tetragonal SnF4 in I4/mmm; r2SCAN+rVV10; conduction-band effective mass parallel to the ab plane: 0.53 m₀; conduction-band effective mass along c: 0.66 m₀
cubic La3SbI3 in I4_132; r2SCAN+rVV10; Sb quadrupolar coupling constant CQ (absolute value): 15.0 MHz; highest zero-field quadrupole resonance frequency of the Sb nuclei: 4.51 MHz; Vzz at the I nucleus: 6.68 ×10²¹ V/m²; electric field gradient asymmetry η at the iodine nucleus: 0.07; I quadrupolar coupling constant CQ (absolute value): 111 MHz; highest zero-field quadrupole resonance frequency of the I nuclei: 33.3 MHz
tetragonal LiCoGe in P4/nmm; r2SCAN meta-GGA; formation enthalpy: -0.23 eV/atom
monoclinic LiSbPo2 in C2/c; r2SCAN+rVV10; real part of the relative permittivity at 633 nm: 1.1; absorptive part ε2 of the complex permittivity for 633 nm light: 36
cubic U4Tc7Ge6 in Im-3m; r2SCAN meta-GGA; magnetization: 0.11 T; Fermi-level spin polarization: 31 %
monoclinic C6H6NBr in P2_1/m; r2SCAN with spin–orbit coupling; valence-band spin splitting Δv: 0.00 meV; valence-band spin-splitting coefficient α: 0.00 eV Å; conduction-electron spin splitting: 0.00 meV; conduction-band spin-splitting coefficient α: 0.00 eV Å
monoclinic Ag3RhCl2F6 in C2/m; r2SCAN meta-GGA; shortest Rh–F distance: 1.90 Å; shortest Ag–Cl distance: 2.45 Å; shortest Ag–F distance: 2.45 Å
orthorhombic Pd3GeBi2 in Cmc2_1; r2SCAN meta-GGA; lightness in the CIE L*a*b* color space: 83; CIELAB a*: -1; colour coordinate b*: 2; C*ab: 2